{"formula": "ordered PbS0.5Se0.5", "case": "two-dimensional (2D) nanosheet, ε_biax = +2% in plane", "xc": "revPBE", "electron affinity [eV]": 3.1}